Computed values

Crystal; System; Theory; Remark; Preferred charge state for a Fermi level at the valence band top of amorphous HfO2 [e]; Thermodynamically stable charge state for E_F at the a-HfO2 CBM [e]
near-interfacial O_i defect in an a-HfO2/a-Al2O3 stack; distance to interface 1 = 5.5 Å, in a-Al2O3, local coordination 1 Al + 1 O at q = +1, 3 Al at q = -2; HISS; "one site in one model; shallow levels aren't counted"; 1; -2